First-principles data

compound, system, method, remark, result
product state of O-H* + Ru(C6H6)(chd) → O-Ru(C6H6)(chd·H)* on a-Al2O3 at 7.2 OH nm⁻², "reaction Ru(C6H6)(chd·H)* + H2 → RuH(C6H6)* + chd·H2, A = 1.11 nm² per cell", rev-vdW-DF2//r2SCAN+rVV10, not checked against measurements; one patch of a glass that a learned potential made; the slab has a lower form, "final-state energy with products adsorbed, relative to reactants at infinite separation 0.54 eV; ΔE_rxn (separated reactants → separated products) 1.51 eV; E_des of the gaseous product 0.97 eV"
tungsten (110) surface with an ordered (2×1) oxygen adlayer in three-fold hollows at half-monolayer coverage, "reaction MoCl5 → MoCl4* + Cl* at a full inhibitor layer of butanethiol (bound by BuSH → C4H9S* + ½ H2; 5.3 per nm²), less one molecule per cell,, 1.70 nm² supercell, gas pressure 10 Pa", transition-state theory on rev-vdW-DF2//r2SCAN+rVV10, "not checked against measurements; a product has no bond to the surface, and might desorb; an unconfirmed saddle; each molecule is taken to wait as the bound ion; the adsorbed precursor is ionized, so this holds only at about one per cell; the product can fall back, so it assumes a further step that takes 1 s; the reference layer relaxed to a lower form; with estimated vibrations", "log10(net TOF / s⁻¹) at 250 °C, without competing reactions -2.7; log10(net TOF / s⁻¹) at 400 °C, without competing reactions -5.1; log10(net TOF / s⁻¹) at 550 °C, without competing reactions -6.6"
amorphous HfO2 with 6.7 OH per nm², "H2O adsorbed on a full inhibitor layer of CF3COOH (bound by CF3COOH + OH* → C2O2F3* + H2O; 4.2 per nm²), 1.19 nm² cell", transition-state theory on rev-vdW-DF2//r2SCAN+rVV10, r2SCAN+rVV10 missed its lab check on layers' densities and losses; one patch of a glass that a learned potential made, Arrhenius E_a for molecular desorption at 250 °C 0.99 eV; log10 of the rate constant for non-dissociative desorption in s⁻¹ at 150 °C 4.8; log10 of the rate constant for non-dissociative desorption in s⁻¹ at 250 °C 7.0; log10 of the rate constant for non-dissociative desorption in s⁻¹ at 350 °C 8.6; log10 of the rate constant for non-dissociative desorption in s⁻¹ at 450 °C 9.7
amorphous SiO2 with 4.1×10¹⁴ OH/cm², "reaction [C8H17O3P]H* + Hf(NMe2)4 → [C8H17O3P]Hf(NMe2)3* + HNMe2 (Hf(NMe2)4 = tetrakis(dimethylamido)hafnium) at a full inhibitor layer of octylphosphonic acid (bound by OctPO3H2 + OH* → PC8H18O3* + H2O; 4.1 per nm²), A = 1.45 nm² per cell", r2SCAN+rVV10, not checked against measurements; one patch of a glass that a learned potential made; the slab has a lower form, "transition-state level, with the zero of energy at the separated reactants 1.02 eV; energy barrier with respect to the adsorbed state 1.82 eV"
"AlN(0001), with NH2 on three in four of the top Al atoms and NH3 on the rest, carrying the product of Mo(PhEt)2 → Mo(PhEt)* + PhEt", "H2 adsorbed, A = 1.00 nm² per cell", transition-state theory on HSE06-D3(BJ)//r2SCAN+rVV10, not checked against measurements; its electronic state is in doubt; the polar slab has an unscreened field; the precursor's own reaction is doubtful, log10 of the rate constant for non-dissociative desorption in s⁻¹ at 150 °C 12.0; log10 of the rate constant for non-dissociative desorption in s⁻¹ at 250 °C 12.1; log10 of the rate constant for non-dissociative desorption in s⁻¹ at 350 °C 12.0; log10 of the rate constant for non-dissociative desorption in s⁻¹ at 450 °C 12.0
bare Cu(111) surface, "(1-ethyl-1,4-cyclohexadiene)(ethylbenzene)ruthenium adsorbed on a full inhibitor layer of butanethiol (bound by BuSH → C4H9S* + ½ H2; 6.1 per nm²), A = 1.48 nm² per cell", optB88-vdW//r2SCAN+rVV10, not checked against measurements, "adsorption energy of the intact molecule, negative when bound -0.85 eV"
H-terminated Si(110) (one H per top-layer Si atom), "reaction Si-H* + Hf(MeCp)2Me(OMe) → Si-Me* + HfH(MeCp)2(OMe) (Hf(MeCp)2Me(OMe) = methoxo(methyl)bis(methylcyclopentadienyl)hafnium), A = 1.25 nm² per cell", r2SCAN+rVV10, this method missed its lab check on barriers, "energy barrier with respect to the adsorbed state 2.04 eV; transition-state level, with the zero of energy at the separated reactants 1.47 eV"
"bare cubic TaN(100), distorted", "reaction Mo(C6H6)2 → C12H11Mo* + H* (by C-H scission, on the surface's metal atoms), 1.54 nm² cell", r2SCAN+rVV10, not checked against measurements; a structure isn't fully relaxed; the ideal slab's distortion is peculiar to this cell, "reaction energy with the products still adsorbed and the surface annealed, referenced to the separated reactants -2.92 eV"
amorphous MoO3 with 4.1 OH per nm² (a model of molybdenum's native oxide), "bis(ethylcyclopentadienyl)ruthenium adsorbed on a full inhibitor layer of bis(dimethylamino)dimethylsilane (bound by SiMe2(NMe2)2 + H* → SiC4H12N* + C2H7N; 2.0 per nm²), less one molecule per cell,, 1.46 nm² cell", HSE06-D3(BJ)//r2SCAN+rVV10, "not checked against measurements; one patch of a glass that a learned potential made; the adsorbed precursor is ionized, so this holds only at about one per cell", "adsorption energy of the intact molecule, negative when bound -0.88 eV"
pristine (100) surface of TiN, "reaction MoCl5 → MoCl4* + Cl* at a full inhibitor layer of phenylphosphonic acid (bound by PhPO3H2 → PC6H6O3* + ½ H2; 4.5 per nm²), less one molecule per cell,, 1.78 nm² supercell, gas pressure 10 Pa", transition-state theory on r2SCAN+rVV10, "not checked against measurements; a product has no bond to the surface, and might desorb; each molecule is taken to wait as the bound ion; from a constrained structure, not a true saddle; the top may be a constrained point on the way into the layer; with estimated vibrations", "log10 k_r (reverse reaction, k_r in s⁻¹) at 400 °C 6.6"
bare Ru(0001) surface, "bis(ethylcyclopentadienyl)ruthenium adsorbed on a full inhibitor layer of 1-octanethiol (bound by OctSH → C8H17S* + ½ H2; 5.7 per nm²), 1.57 nm² supercell, gas pressure 10 Pa", transition-state theory on r2SCAN+rVV10, not checked against measurements; with estimated vibrations, "log10 θ_eq of the intact molecule at 250 °C, neglecting reactions -10.9"
bare Mo(110) surface, "reaction [C3H4F3S]* + MoO2Cl2 → Cl* + [C3H4F3S]MoO2Cl* at a full inhibitor layer of CF3C2H4SH (bound by CF3C2H4SH → C3H4SF3* + ½ H2; 5.9 per nm²), less one molecule per cell,, A = 1.54 nm² per cell", rev-vdW-DF2//r2SCAN+rVV10, "not checked against measurements; from a constrained structure, not a true saddle; the reference layer relaxed to a lower form; the top may be a constrained point on the way into the layer", "transition-state level, with the zero of energy at the separated reactants 0.92 eV"
"model of the native oxide film on cobalt, wurtzite CoO(0001) with bridging OH at a surface density of 5.7 nm⁻²", "tricarbonyl(trimethylenemethane)ruthenium adsorbed on a full inhibitor layer of butanethiol (bound by BuSH + OH* → C4H9S* + H2O; 5.7 per nm²), less one molecule per cell,, A = 1.40 nm² per cell", r2SCAN+rVV10, not checked against measurements, "adsorption energy of the intact molecule, negative when bound -0.51 eV"
bare Co(0001) surface, "reaction HfCp2Cl2 → C10H9Cl2Hf* + H* (by C-H scission; HfCp2Cl2 = dichlorobis(cyclopentadienyl)hafnium), A = 0.84 nm² per cell", rev-vdW-DF2//r2SCAN+rVV10, r2SCAN+rVV10 missed its lab check on barriers, "transition-state level, with the zero of energy at the separated reactants -0.82 eV"
amorphous Si3N4 with 4.3 × 10¹⁴ F/cm² and 4.3 × 10¹⁴ NH/cm², "methoxo(methyl)bis(methylcyclopentadienyl)hafnium adsorbed, A = 1.16 nm² per cell", transition-state theory on rev-vdW-DF2//r2SCAN+rVV10, not checked against measurements; one patch of a glass that a learned potential made; the slab has a lower form, Arrhenius E_a for molecular desorption at 250 °C 0.79 eV; log10 of the rate constant for non-dissociative desorption in s⁻¹ at 150 °C 9.6; log10 of the rate constant for non-dissociative desorption in s⁻¹ at 250 °C 11.4; log10 of the rate constant for non-dissociative desorption in s⁻¹ at 350 °C 12.6
"bare CoSi2(111), ending in a Si-Co-Si trilayer", "reaction [C4H9S]* + MoCl5 → Cl* + [C4H9S]MoCl4 at a full inhibitor layer of butanethiol (bound by BuSH → C4H9S* + H*; 3.6 per nm²), 1.10 nm² cell, gas at 10 Pa", transition-state theory on rev-vdW-DF2//r2SCAN+rVV10, "not checked against measurements; each molecule is taken to wait as the bound ion; the adsorbed precursor is ionized, so this holds only at about one per cell; with estimated vibrations", "Arrhenius activation energy at 400 °C, relative to the adsorbed state 1.90 eV; decadic logarithm of the rate coefficient in s⁻¹ for reaction out of the adsorbed state at 400 °C -3.0"
bare Ru(0001) vs. monoclinic ZrO2(-111) hydroxylated to 4.5 nm⁻² bridging OH, "initial uptake of bis(acetylacetonato)dicarbonylruthenium with no inhibitor, at 10 Pa precursor", transition-state theory on rev-vdW-DF2//r2SCAN+rVV10 (no better than guessing on published processes), "this method missed its lab check on sticking probabilities; first steps on ideal surfaces, not a film's selectivity; this approach missed its lab check on selectivity; uptake on Ru(0001) may be too high; uptake on ZrO2 may be too high", log10 of the relative uptake rate on Ru(0001) versus ZrO2 at 250 °C 6.2
amorphous Ta2O5 (4.7 OH/nm²) after O-H* + RuCp2 → O-Ru(C5H5)* + CpH, "reaction Ru(C5H5)* + H2 → RuH(C5H5)* + H* (with that H on an atom that held the fragment), 1.27 nm² supercell, gas pressure 10 Pa", transition-state theory on rev-vdW-DF2//r2SCAN+rVV10, not checked against measurements; a bond of the adsorbed molecule is much longer than in the gas; one patch of a glass that a learned potential made; the adsorbed and transition states count from slightly different forms of the surface; the slab has a lower form, "Arrhenius activation energy at 250 °C, relative to the adsorbed state 1.12 eV; decadic logarithm of the rate coefficient in s⁻¹ for reaction out of the adsorbed state at 250 °C 2.2; log10 of the forward turnover frequency in s⁻¹ at 250 °C, neglecting the reverse reaction -5.3"
"Si0.5Ge0.5(100) terminated with OH on the Si atom and H on the Ge atom of every dimer, on alternate sides of the row", "reaction MoO2Cl2 → MoO2Cl* + Cl* (opening one of the surface's Si-Ge bonds), A = 1.22 nm² per cell", rev-vdW-DF2//r2SCAN+rVV10, not checked against measurements; a structure isn't fully relaxed; its electronic state is in doubt; one random arrangement of the alloy; other bonds change too, "final-state energy with products adsorbed, relative to reactants at infinite separation -0.71 eV"
hydroxylated hexagonal La2O3(0001) (10.0 OH/nm²), "reaction O-H* + Ru(EtCp)2 → O-Ru(EtCp)* + EtCpH (Ru(EtCp)2 = bis(ethylcyclopentadienyl)ruthenium), 1.20 nm² supercell, gas pressure 10 Pa", transition-state theory on r2SCAN+rVV10, "not checked against measurements; the slab has a lower form; the surface has many forms, and lower ones may exist", "E_a,des of the gaseous product at 250 °C (Arrhenius) 0.75 eV; base-10 logarithm of the Arrhenius A factor for release of the gaseous product from the surface, in s⁻¹, at 250 °C 19.1; log10 of the rate coefficient for desorption of the gaseous product in s⁻¹ at 250 °C 11.8"
"H-terminated Ge(100)-(2×1), one H per surface dimer atom", "reaction Ge-H* + aniline → Ge-NHPh* + H2, 1.28 nm² supercell, gas pressure 10 Pa", transition-state theory on optB88-vdW//r2SCAN+rVV10, r2SCAN+rVV10 missed its lab check on sticking probabilities; a lower path may exist; with estimated vibrations, "log10(net TOF / s⁻¹) at 150 °C, without competing reactions -17.8; log10(net TOF / s⁻¹) at 250 °C, without competing reactions -14.5; log10(net TOF / s⁻¹) at 350 °C, without competing reactions -12.3; log10(net TOF / s⁻¹) at 450 °C, without competing reactions -10.6"
"amorphous WO3 surface bearing 4.1 OH groups per square nanometer, a model of the native oxide on W metal", "reaction C6H11* + H2O → C6H12O + H* at a full inhibitor layer of 3-hexyne (bound by hexyne + H* → C6H11*; 2.7 per nm²), A = 1.46 nm² per cell", optB88-vdW//r2SCAN+rVV10, r2SCAN+rVV10 missed its lab check on layers' densities and losses; one patch of a glass that a learned potential made, "final-state energy with products adsorbed, relative to reactants at infinite separation 0.00 eV; ΔE_rxn (separated reactants → separated products) 0.57 eV; E_des of the gaseous product 0.58 eV"